Calculated properties

| compound | system | theory | remark | segregation energy from a substitutional site in bulk CoSi2 (negative if bound) [eV] |
|---|---|---|---|---|
| Si-site As at the Σ11 symmetric tilt grain boundary with (113) boundary plane and [1-10] tilt axis in fluorite CoSi2 | segregation site: most open Si, boundary area per solute atom = 0.94 nm² | r²SCAN | not checked against measurements | -0.14 |